First-principles data

Q: What does HSE06 (relaxed in HSE06) give for interstitial H in amorphous In-Ga-Sn-O with an In:Ga:Sn atomic ratio of 4:1:1 (model 6 (155 atoms/cell), Fermi level at EC, reservoir ½H2) (remark: a learned potential made the glass; not checked against measurements)?
A: The formation energy at the most stable site in charge state +1 is -1.65 eV and the formation energy E_f at the most favorable site for charge -1, with the -1 state restricted to the hydride is 1.11 eV.

Task: estimate the BEEF-vdW on rev-vdW-DF2 geometries result for an ordered monolayer of the carboxylic acid C7H6O2 (R-COOH → RCOO* + H*, R = phenyl, H* on a surface anion) on bare monoclinic ZrO2(001) (remark: not checked against measurements; the surface may rebuild to a lower form; a small difference, which magnifies errors; at one density or more, includes a rearrangement of the surface).
Answer: ΔE per added molecule (2.48 → 3.73 molecules/nm², ΔE < 0 favorable) -1.3 eV

Task: estimate the DFT-r2SCAN result for Zr diffusion along the coincidence interface of Cu(001) with TiN(001) (13:9 lattice match, 33.7° rotation, strains of 1.5% and 1.5% in TiN) (remark: this method missed its lab check; an idealized interface).
Answer: migration energy of the Zr–vacancy pair on Cu sites along [110] 1.76 eV and migration energy of the Zr–vacancy pair on Cu sites along [-110] 1.76 eV

Task: estimate the r2SCAN+rVV10 result for the reaction O-H* + AlMe3 → O-AlMe2* + CH4 (first ligand exchange) on Si(111), with one OH on each top Si atom (in-plane supercell area of 1.15 nm²) (remark: this method missed its lab check on barriers).
Answer: Ea (from the adsorbed state) 0.48 eV, ETS relative to the separated reactants -0.73 eV and reverse barrier from the adsorbed products 1.48 eV

Task: estimate the PBEsol ΔSCF on r2SCAN+rVV10 geometries result for a Cl atom (bonded to 3 Ta of the surface; one of 5 alike) of reacted Si2Cl6 (split into ClSi (on Ta), 5 × Cl (on Ta) and Si (on Ta)) on clean Ta(110) (surface concentration Γ = 0.81 nm⁻²) (remark: not checked against measurements; other products may be lower).
Answer: Cl 2p3/2 binding energy shift relative to Cl bonded to Si in gas-phase Si2Cl6 (work function of the adsorbate-free surface added) -1.97 eV

Task: estimate the ωB97M-V/SMD//B3LYP-D4 result for the third transition state (TS3) in the mechanism by which HF breaks the Si–Ge bond of Si(OH)3-Ge(SiH3)3 (a cluster representing SiGe) in water (3 further explicit waters, etchant at 1 mol/L, associative path; at this point: H transfer).
Answer: IAO charge on the central Si atom 2.00 e and leaving-germanium IAO charge -0.47 e

Task: estimate the r2SCAN+rVV10 result for Au(111) slab, initially bare, with O surface coverage of 4.6 atoms per square nanometre (surface area of 0.87 nm² per cell) (remark: a rebuilt layer, which a real surface needn't reach).
Answer: number of broken back bonds per cell 3

Q: What does DLPNO-CCSD(T)/CBS//B3LYP-D4 plus ωB97M-V/SMD solvation give for OH⁻ attack on a Ga(OH)2(H2O)-AsH2 cluster representing GaAs with Ga–As bond rupture in aqueous medium (etchant at 1 mol/L, no additional explicit waters, hydrolysis path) (remark: this method missed its lab check; the change with temperature is unreliable; the metal has fewer neighbors than in many solids, so may react far more easily than its film; the metal may hold too few waters; with so few waters the barrier may be far off; ωB97M-V's barriers on metals are below measured ones)?
A: The log10 of the per-bond transition state theory rate in s⁻¹ at 80 °C in 1 M etchant is -2.0.

Task: estimate the PBEsol on r2SCAN geometries result for Ir migration by the vacancy mechanism in WSi2 (space group I4/mmm) (on W's site, paired with a vacancy of W) (remark: not checked against measurements; may not be converged with the cell's size).
Answer: vacancy–solute binding energy, positive for attraction 0.30 eV

Task: estimate the DFT-r2SCAN result for interstitial H in amorphous In-Si-Zn oxide (In:Si:Zn = 3:1:2) (charge -1, with H bonded to In at 1.85 Å, In at 2.27 Å, and 2.66 Å from the nearest O) (remark: a learned potential made the glass; this method's wavenumbers just missed their lab check).
Answer: harmonic ν_max of H 1298 cm^-1 and H Bader charge -0.44 e

Q: What does DD-PBE0 on HSE06 geometries give for a Te_P-Va_P pair in 3C-gallium(III) phosphide (charge +1, spin 1/2, about C1 symmetry, nucleus: Ga with 2 P at 2.41 to 2.43 Å, 1 Ga at 2.70 Å and 1 Te at 2.89 Å, 3.46 Å from the atom with the most spin) (remark: this charge is never the stable one; the isotropic part lacks core polarization)?
A: The Fermi contact term for ⁶⁹Ga is 193 MHz and the Ga-69 dipolar hyperfine constant A_dip (A∥ = A_iso + 2A_dip) is 16.8 MHz.

Q: What does HSE06 on r2SCAN+rVV10 geometries give for Be/Hf co-substituted GaN in the layered hexagonal phase, kept flat, with cation-site fractions of 25% and 25%, respectively (relaxed lattice parameters and positions (zero stress), one Ga24Be12Hf12N48 SQS, no configurational averaging) (remark: this method missed its lab check)?
A: The calculated bandgap energy (counting any defect levels) is 2.20 eV.

Q: What does binary-encounter-Bethe (BEB) theory on G0W0 levels//ωB97X-D3(BJ) give for gaseous NbF2Cl2 (name: dichlorodifluoroniobium) (remark: not checked against measurements)?
A: The ⟨σ_ion v⟩ for Maxwellian electrons at kT_e = 2 eV is 2.4e-16 m³/s, the ⟨σ_ion v⟩ for Maxwellian electrons at kT_e = 3 eV is 2.1e-15 m³/s, the ⟨σ_ion v⟩ for Maxwellian electrons at kT_e = 5 eV is 1.5e-14 m³/s and the ⟨σ_ion v⟩ for Maxwellian electrons at kT_e = 10 eV is 8.4e-14 m³/s.

Task: estimate the DFT-HSE06 result for a F_O-N_O pair in α-aluminium oxide (space group R-3c) (charge +1, spin 1/2, about C1 symmetry, nucleus: Al with 4 O at 1.78 to 1.94 Å and 1 N at 1.88 Å, 1.88 Å from the atom with the most spin) (remark: the isotropic part lacks core polarization).
Answer: smallest-magnitude principal component of A(²⁷Al) -25.7 MHz, ²⁷Al principal hyperfine constant Aii (middle in magnitude) -29.8 MHz and aluminum-27 A-tensor principal value with the largest magnitude -30.0 MHz

Q: What does PBEsol on HSE06 geometries give for a Ge_Al-H_i pair in 2H-aluminum nitride (charge +1, spin 1/2, about Cs symmetry, nucleus: Al with 4 N at 1.88 to 1.90 Å, 3.96 Å from the atom with the most spin) (remark: this charge is never the stable one)?
A: The ²⁷Al quadrupolar coupling constant is 1.89 MHz and the ∫(ρ↑ − ρ↓) dV over the atom's Voronoi cell is 0.013 electrons.

Task: estimate the optB88-vdW//rev-vdW-DF2 result for the Ir(111) surface step CH3CH2I(a) → C2H5(a) + I(a) (1.9 MeCp/nm² preadsorbed) (in-plane cell area 1.61 nm²) (remark: the same calculation in rev-vdW-DF2 missed its lab check on clean surfaces' barriers; further bonds break past the saddle).
Answer: barrier height from the adsorbed reactant to the transition state 0.48 eV and transition-state energy relative to the separately adsorbed products 1.66 eV

Task: estimate the LAK with a full core hole on r2SCAN geometries result for an O atom (neighbours Ga at 1.91 Å (which has 4 O), In at 2.15 Å (6 O), In at 2.18 Å (6 O), In at 2.41 Å (6 O)) in amorphous In-Ga-Zn-O (In:Ga:Zn = 1:4:1) (melt-quench model no. 4, without defects, 1 eV smearing, energy calibration from the experimental ZnO peak position) (remark: not checked against measurements; a learned potential made the glass).
Answer: O K-edge absorption intensity at the top of peak 1 of 2 (as a cross section) 1.36 Mb and peak absorption cross section at the oxygen K edge (2nd peak out of 2) 0.97 Mb

Q: What does DFT-HSE06 give for substitutional As on the Ga site in freestanding GaSe monolayer (remark: a charge is only barely stable)?
A: The ground-state charge for electron chemical potential at midgap is 0.00 e, the q_max (stable charge states) is 2 e and the most negative stable charge state is -2 e.

Task: estimate the rev-vdW-DF2//r2SCAN+rVV10 result for BF3 adsorbed on bare β-Si3N4(0001) (coverage 0.67 per nm², intact) (remark: not checked against measurements; the surface is metastable, as it has a lower form; at best metastable, as a reacted form is lower in r2SCAN+rVV10).
Answer: adsorption energy, defined as E(adsorbate/surface) − E(surface) − E(free adsorbate) -0.33 eV

Q: What does optB88-vdW//rev-vdW-DF2 give for CoCp(CO)2 adsorbed on Si-terminated CoSi2(111) precovered with 3.4 (Cp) per nm² (in-plane cell area 1.49 nm²) (remark: the same calculation in rev-vdW-DF2 missed its lab check on clean surfaces; the search may have missed a lower arrangement of the layer)?
A: The energy of adsorption (negative = exothermic) is -0.84 eV.

Task: estimate the transition-state theory on r2SCAN+rVV10 result for the reaction Si-C + HCl → Si-Cl + H-C of one molecule with one Si-C bond in H-free a-SiO_xC_y with 9 at.% C (cell composition Si42C10O64) (local environment of one typical 1.89 Å bond: 3 O and 1 C around the attacked Si, 4 Si around the leaving C, whose remaining bonds make 107°, 114° and 117° with that bond) (remark: not checked against measurements; the glass is a bond-switching model; rough, as the saddle's unstable mode wasn't resolved; no tunnelling or back reaction).
Answer: common logarithm of the preexponential factor A in s⁻¹ (T = 900 °C, zero-point contribution included) 13.1

Task: estimate the DFT-HSE06 result for V_O with added H near the a-HfO2/a-Al2O3 interface (in the amorphous HfO2, 0.9 Å away from interface 1) (remark: one site in one model; shallow levels aren't counted; the passivant doesn't stay bonded at the defect; includes a wider rearrangement of the stack; its depth differs with its charge).
Answer: stable defect charge at EF − EV = 0, with EV that of a-HfO2 3 e and stable charge state at the CBM of amorphous HfO2 -1 e

Task: estimate the RPBE result for indium segregated at the Mo(110)∥TiN(001) coincidence interface (interfacial solute density of one atom per 0.84 nm², 12:10 surface cells in coincidence at 26.2°, TiN side strained by -1.9% and -4.1%) (remark: not checked against measurements; an idealized interface, with no sites tried inside the TiN).
Answer: lowest segregation energy, referenced to a substitutional site in bulk Mo (negative values favour segregation) -0.57 eV

Q: What does ωB97M-V/SMD//B3LYP-D4 with no outer waters give for the aqueous [Hf(C4H6NO4)(OH)3(H2O)2] complex (distorted octahedral, singlet, ligand bound by 1 carboxyl O, protonated at amine N; ligand, in any protonation state: L-aspartate)?
A: The net atomic charge of hafnium from intrinsic atomic orbitals is 1.72 e, the intrinsic atomic orbital charge on the L-aspartate ligand is -0.48 e, the mean IAO charge of the aqua ligands is 0.11 e, the mean IAO charge of the hydroxo ligands is -0.48 e and the partial charge on the most positive H atom from intrinsic atomic orbital analysis is 0.431 e.

Task: estimate the r2SCAN on HSE06 geometries result for In_P in ZB indium(III) phosphide (charge +3, spin 1/2, about Cs symmetry, nucleus: In with 4 P at 2.54 to 2.61 Å, 5.8 Å from the atom with the most spin, mean of 2 alike) (remark: this charge is never the stable one).
Answer: ∫(ρ↑ − ρ↓) dV over the atom's Voronoi cell 0.017 electrons

Q: What does DFT-r2SCAN give for a near-interface Ga dangling bond (3 × N back bonds) with CH3 added, Si3N4 on polar GaN faces (at a depth of 0.6 Å in GaN, measured from interface 1 between its Ga face (0001) and Si3N4) (remark: one site in one model; the site was built around H, so may be tight; a lower structure may be missing; its depth differs with its charge; not checked against measurements)?
A: The passivation reaction energy (negative if exothermic) exchanging atoms with graphite and H2 molecules (Fermi level at mid-gap of GaN) is 0.38 eV and the reaction energy of passivation by CH4 with 1/2 H2 released (negative if exothermic), EF at mid-gap of GaN is 1.62 eV.

Q: What does PBEsol on HSE06 geometries give for Ni_C in diamond (carbon) (charge state +1, total spin 1/2, approximate point group C2v)?
A: The integrated spin density summed over all C sites is 0.70 electrons and the integrated spin density summed over all Ni sites is 0.30 electrons.

Q: What does LAK on r2SCAN geometries give for an O atom (bonded to 3 Ga and 1 Zn at 1.87 to 2.18 Å) in amorphous Ga-Zn oxide (Ga:Zn = 5:1) (defect-free, quenched sample 5) (remark: such values missed their lab check; a learned potential made the glass)?
A: The C_Q (e²qQ/h) of ¹⁷O is -2.75 MHz.

Task: estimate the rev-vdW-DF2 result for the sublimation 1/2 Mg2(hmds)2(C4H9)2(s) → MgC10H27NSi2(g) (C4H9 has SMILES [CH2-]CCC) (molecular crystal, space group C2/c, 2 formula units per primitive cell) (remark: this method missed its lab check on differences between like compounds; this functional's sublimation energies depend on the pseudopotentials).
Answer: magnitude of the static lattice energy (vibrations neglected) 173.6 kJ mol⁻¹ and enthalpy of sublimation at 298 K, estimated as the static sublimation energy minus 2RT 168.6 kJ mol⁻¹

Task: estimate the r2SCAN on r2SCAN+rVV10 geometries result for the reaction Si-C + H2S → Si-SH + H-C of one molecule with one Si-C bond in organosilicate glass (SiCOH) with CH2 as a quarter of its bridges (modelled as Si32C16O48H32) (at one 1.87 Å bond picked for a low transition state, with the attacked Si bonded to 2 O and 2 C, and the leaving C to 2 H and 2 Si at angles of 109°, 110° and 111° to the bond) (remark: not checked against measurements; the glass is a bond-switching model).
Answer: initial-state energy (molecule next to the bond) referenced to the free gas and the bare glass -0.30 eV

Q: What does r2SCAN+rVV10//rev-vdW-DF2 give for the reaction 8 Ti(CH3)Cl3(g) + 2 SiH4(g) → TiSi2(s) + 3 TiCl4(g) + 4 TiCl3(g) + 8 CH4(g) (remark: this method missed its lab check, putting depositions too far uphill)?
A: The reaction energy without zero-point or thermal corrections is -4.08 eV, the thermodynamic driving force as ΔG of reaction at 200 °C, each gas at 1 bar is -5.92 eV, the thermodynamic driving force as ΔG of reaction at 300 °C, each gas at 1 bar is -6.43 eV and the thermodynamic driving force as ΔG of reaction at 400 °C, each gas at 1 bar is -6.90 eV.

Task: estimate the r2SCAN-D4//ωB97X-D3(BJ) result for gaseous Ti(OMe)4(SMe2) (name: (dimethyl sulfide)tetramethoxotitanium) (remark: not checked against measurements).
Answer: vertical IP 7.99 eV, adiabatic ionization energy (AIE) 7.37 eV, electron affinity (adiabatic) 0.13 eV and vertical detachment energy of the anion 0.70 eV